LAK ΔSCF on r2SCAN geometries gives a Ga atom (neighbours O at 1.91, 1.93, 2.05, 2.10 and 2.12 Å; H at 1.76 Å; nearest metal Ga at 2.99 Å; 1.76 Å from the defect) at an O vacancy holding one H (charge -1; as H on metal; the missing O was bonded to 2 In and 1 Ga; nearest metals Zn at 1.5 Å, In at 1.9 Å, Zn at 2.1 Å, Zn at 2.6 Å and Ga at 3.0 Å) in melt-quenched amorphous InGaZnO4 (quench rate 270 K/ps) (remark: not checked against measurements; a learned potential made the glass; metals trap two of the electrons, and in HSE06 such forms are almost never as stable as charge +1; includes a lasting rearrangement of the glass; without the cell's charged background, about 0.2 eV higher per unit of positive charge) a core-level Ga 2p binding-energy shift (relative to its element's mean in the defect-free film) of 0.03 eV.